formula; case; theory; result
one CH4 molecule on free-standing pristine hexagonal bilayer SiO2; at the transition state for passing through; r2SCAN+rVV10; widening of the opening (mean in-plane move of the nearest Si atoms away from the guest) 0.04 Å
individual Kr atom on a suspended, defect-free hexagonal bilayer SiO2 membrane; permeation TS; r2SCAN+rVV10; "widening of the opening (mean in-plane move of the nearest O atoms away from the guest) 0.14 Å; widening of the opening (mean in-plane move of the nearest Si atoms away from the guest) 0.04 Å"